{"compound": "BeCa2Sb2", "space_group": "I-42d", "method": "r2SCANh", "volume [Å³/atom]": 26.1}